{"formula": "Pr2O2Se", "sg": "P-3m1", "case": "electrons", "xc": "r2SCAN + spin-orbit coupling", "Seebeck coefficient at 300 K and a carrier concentration of 1e+18 cm⁻³ [μV/K]": -493, "Seebeck coefficient at 300 K and a carrier concentration of 1e+19 cm⁻³ [μV/K]": -298, "Seebeck coefficient at 300 K and a carrier concentration of 1e+20 cm⁻³ [μV/K]": -124, "Seebeck coefficient at 300 K and a carrier concentration of 1e+21 cm⁻³ [μV/K]": -31}
{"formula": "monoclinic SrGe3S4", "sg": "#6", "case": "p-type carriers", "xc": "HSE06 + spin-orbit coupling", "Seebeck coefficient at 300 K and a carrier concentration of 1e+18 cm⁻³ [μV/K]": 531, "Seebeck coefficient at 300 K and a carrier concentration of 1e+19 cm⁻³ [μV/K]": 333, "Seebeck coefficient at 300 K and a carrier concentration of 1e+20 cm⁻³ [μV/K]": 146, "Seebeck coefficient at 300 K and a carrier concentration of 1e+21 cm⁻³ [μV/K]": 29}
{"formula": "Ca4PtO6", "sg": "R-3c", "case": "holes", "xc": "HSE06 + spin-orbit coupling", "remark": "The holes are so heavy that they may hop rather than move in bands, which the calculation assumes", "Seebeck coefficient at 300 K and a carrier concentration of 1e+18 cm⁻³ [μV/K]": 778, "Seebeck coefficient at 300 K and a carrier concentration of 1e+19 cm⁻³ [μV/K]": 579, "Seebeck coefficient at 300 K and a carrier concentration of 1e+20 cm⁻³ [μV/K]": 380, "Seebeck coefficient at 300 K and a carrier concentration of 1e+21 cm⁻³ [μV/K]": 177}
{"formula": "monoclinic Sb4O5Br2", "sg": "#14", "case": "n-type carriers", "xc": "HSE06 + spin-orbit coupling", "Seebeck coefficient at 300 K and a carrier concentration of 1e+18 cm⁻³ [μV/K]": -464, "Seebeck coefficient at 300 K and a carrier concentration of 1e+19 cm⁻³ [μV/K]": -272, "Seebeck coefficient at 300 K and a carrier concentration of 1e+20 cm⁻³ [μV/K]": -118, "Seebeck coefficient at 300 K and a carrier concentration of 1e+21 cm⁻³ [μV/K]": -46}
{"formula": "monoclinic BaMo2O4(PO4)2", "sg": "#14", "case": "n-type carriers", "xc": "HSE06 + spin-orbit coupling", "remark": "The electrons are so heavy that they may hop rather than move in bands, which the calculation assumes", "Seebeck coefficient at 300 K and a carrier concentration of 1e+18 cm⁻³ [μV/K]": -756, "Seebeck coefficient at 300 K and a carrier concentration of 1e+19 cm⁻³ [μV/K]": -558, "Seebeck coefficient at 300 K and a carrier concentration of 1e+20 cm⁻³ [μV/K]": -359, "Seebeck coefficient at 300 K and a carrier concentration of 1e+21 cm⁻³ [μV/K]": -161}
{"formula": "Sr3AlAs3", "sg": "Cmce", "case": "electrons", "xc": "HSE06 + spin-orbit coupling", "Seebeck coefficient at 300 K and a carrier concentration of 1e+18 cm⁻³ [μV/K]": -413, "Seebeck coefficient at 300 K and a carrier concentration of 1e+19 cm⁻³ [μV/K]": -222, "Seebeck coefficient at 300 K and a carrier concentration of 1e+20 cm⁻³ [μV/K]": -76, "Seebeck coefficient at 300 K and a carrier concentration of 1e+21 cm⁻³ [μV/K]": -35}
{"formula": "AgHg2AlSe4", "sg": "I-42m", "case": "holes", "xc": "HSE06 + spin-orbit coupling", "Seebeck coefficient at 300 K and a carrier concentration of 1e+18 cm⁻³ [μV/K]": 563, "Seebeck coefficient at 300 K and a carrier concentration of 1e+19 cm⁻³ [μV/K]": 368, "Seebeck coefficient at 300 K and a carrier concentration of 1e+20 cm⁻³ [μV/K]": 188, "Seebeck coefficient at 300 K and a carrier concentration of 1e+21 cm⁻³ [μV/K]": 78}
{"formula": "trigonal ZrSeS", "sg": "#156", "case": "p-type carriers", "xc": "HSE06 + spin-orbit coupling", "Seebeck coefficient at 300 K and a carrier concentration of 1e+18 cm⁻³ [μV/K]": 450, "Seebeck coefficient at 300 K and a carrier concentration of 1e+19 cm⁻³ [μV/K]": 263, "Seebeck coefficient at 300 K and a carrier concentration of 1e+20 cm⁻³ [μV/K]": 126, "Seebeck coefficient at 300 K and a carrier concentration of 1e+21 cm⁻³ [μV/K]": 38}